gaseous Ni(EtCp)(SiH3) by ωB97M-V//ωB97X-D3(BJ) (remark: the singlet is spin-contaminated, so the true gap may be twice this) → singlet energy relative to the triplet 34.8 kJ mol⁻¹
wurtzite AlN [P63mc], Si on Al's site next to Ti on Al's site, charge -1, C1 symmetry by HSE06 at r2SCAN's lattice → defect bond length d_Si-N (shortest) 1.682 angstrom
gaseous BMe3(OMe2), name: (dimethyl ether)trimethylboron by G0W0@ωB97X-D3(BJ)//ωB97X-D3(BJ) (remark: not checked against measurements) → BE of occupied level 14 (levels counted from the highest, degeneracies grouped) 21.3 eV, BE of occupied level 15 (levels counted from the highest, degeneracies grouped) 22.1 eV, BE of occupied level 16 (levels counted from the highest, degeneracies grouped) 22.6 eV, BE of occupied level 17 (levels counted from the highest, degeneracies grouped) 24.3 eV, BE of occupied level 18 (levels counted from the highest, degeneracies grouped) 33.0 eV
vacancy on an N site with Cl incorporated, near the interface of SiO2 on Si3N4, within non-crystalline SiO2, 1.1 Å from interface no. 1 by HSE06 (remark: one site in one model; the defect moves or rebonds away from this site; its rebonding leaves an atom further out short of a bond; not checked against measurements) → defect passivation energy, Cl2 molecule reference, mid-gap Fermi level of amorphous Si3N4 (negative = energy released) 0.45 eV, passivation reaction energy at the midgap Fermi level of amorphous Si3N4, HCl consumed and 1/2 H2 formed (negative if exothermic) 1.43 eV
β-Ga2O3 [C2/m], Fe on Ga's site next to Ge on Ga's site, charge 0, spin 2, on the Ga site with 4 O at a mean 1.84 Å and the Ga site with 6 O at a mean 2.00 Å, about C1 symmetry, nucleus: O with 1 Ge at 1.73 Å, 1 Ga at 1.97 Å and 1 Fe at 2.13 Å, 2.13 Å from the atom with the most spin by r2SCAN on HSE06 geometries → C_Q(¹⁷O) -6.37 MHz, atomic spin population (Voronoi partitioning) 0.043 electrons
CHNH2* → CNH2* + H* on the Mo/Si-terminated (110) surface of tetragonal MoSi2 by harmonic transition-state theory on optB88-vdW//rev-vdW-DF2 (remark: the same calculation in rev-vdW-DF2 missed its lab check on barriers) → log₁₀ of the forward rate constant k_f (s⁻¹) at 200 °C 9.0, log₁₀ of the forward rate constant k_f (s⁻¹) at 300 °C 9.7, log₁₀ of the forward rate constant k_f (s⁻¹) at 400 °C 10.2, log10 of the reverse rate constant in s⁻¹ at 300 °C, per site at unit coverages 5.8
TiTaN2 [I41/amd], Re on Ti's site, an ordered alloy by RPBE on r2SCAN geometries (remark: not checked against measurements) → heat of solution of rhenium (references: bulk Re and bulk Ti) 4.81 eV
freestanding HfO2 membrane with (011) faces and 8 cation layers, derived from the polar oIII polymorph (Pca2_1), polar axis along c, 1 H2O adsorbed on each surface per 37 Å² cell by r2SCAN+rVV10 (remark: this method missed its lab check; includes the effect of the field from its faces' net charge; the bare film is only metastable; it may have no barrier to the lower form; only metastable) → adsorption energy per H2O relative to the bare film (negative if favorable) -2.129 eV
SiCl adsorbed on CsCl-type RuSi(110), Ru/Si termination, P precoverage 6.2 nm⁻², 0.97 nm² surface supercell by rev-vdW-DF2 → net adsorbate charge (Bader partitioning of the electron density) 0.42 e, work function change upon adsorption, ΔΦ -0.07 eV, highest harmonic wavenumber of the adsorbate 578 cm^-1
reactant complex of the gas-phase oxidative addition Cu(hfac) + N2H4 → Cu(hfac)(NH2)2, singlet; hfac: hexafluoroacetylacetonate by PW6B95-D3(BJ)//ωB97X-D3(BJ) (remark: not checked against measurements) → enthalpy at 298 K with respect to the infinitely separated reactants -132.6 kJ mol⁻¹
gallium mononitride (GaN), germanium-vacancy pair (Ge_Ga–Va_N), total magnetic moment 0 μB for q = +2 and 1 μB for q = +1, metastable configuration at q = +1 by HSE06 (remark: the pair isn't bound at some charges; such barriers missed their lab check, and real ones can be far lower) → Marcus activation energy for electron capture by the defect in charge state +2 0.01 eV, classical thermal barrier for hole capture from the 1D configuration-coordinate model, starting charge state +1 1.03 eV, nonradiative hole capture barrier in the Marcus approximation, charge state +1 before capture 0.72 eV
gaseous AsH2(vinyl), name: vinylarsine by binary-encounter-Bethe (BEB) theory on G0W0 levels//ωB97X-D3(BJ) (remark: not checked against measurements) → electron-impact ionisation rate coefficient for Maxwellian electrons at kT = 2 eV 3.4e-16 m³/s, electron-impact ionisation rate coefficient for Maxwellian electrons at kT = 3 eV 2.7e-15 m³/s, electron-impact ionisation rate coefficient for Maxwellian electrons at kT = 5 eV 1.6e-14 m³/s, electron-impact ionisation rate coefficient for Maxwellian electrons at kT = 10 eV 7.9e-14 m³/s